Computed values

We ran PET-OMat-S (machine-learned potential) on Sn₂BiScSe₂S₃ (Cm) ((001)-plane biaxial strain: +1.2%) and found that its strain energy per atom is 2.117 meV/atom and its ⟨σ_∥⟩ (tension positive) is 1.014 GPa.
When InGa₂Al₃N₆ (P3m1) ((0001)-plane biaxial strain: -2.25%) is calculated with SevenNet-0 (machine-learned potential), the strain energy per atom is 14.45 meV/atom and the ⟨σ_∥⟩ (tension positive) is -8.973 GPa.
When X2-Y₂SiO₅ ((010)-plane biaxial strain: +0.5%) is calculated with PET-MAD-S 1.6 (machine-learned potential), the strain energy per atom is 0.544 meV/atom and the ⟨σ_∥⟩ (tension positive) is 1.279 GPa.
When YCuO₃ (R-3c) ((0001)-plane biaxial strain: -0.8%) is calculated with SevenNet-l3i5 (machine-learned potential), the strain energy per atom is 1.337 meV/atom and the ⟨σ_∥⟩ (tension positive) is -2.454 GPa.
We ran DFT (r2SCAN) on SrCaMg₄O₆ (C2/m) ((001)-plane biaxial strain: +0.5%) and found that its strain energy per atom is 0.445 meV/atom and its ⟨σ_∥⟩ (tension positive) is 1.449 GPa.
We ran GFN1-xTB (tight binding) on Ti4CN3 (Cmmm) (+1.6% uniaxial strain along [010], other dimensions held) and found that its strain energy per atom is 3.149 meV/atom and its σ (uniaxial, tension positive) is 5.744 GPa.
When Na₃PuO₄ (Fmmm) ((001)-plane biaxial strain: +1.2%) is calculated with PET-OMat-S (machine-learned potential), the strain energy per atom is 1.419 meV/atom and the ⟨σ_∥⟩ (tension positive) is 1.413 GPa.
When MgAg₂ZrSe₄ (I-4) ((001)-plane biaxial strain: +3.6%) is calculated with CHGNet 0.3.0+D3(BJ) (machine-learned potential), the strain energy per atom is 1.660 meV/atom and the ⟨σ_∥⟩ (tension positive) is 0.212 GPa.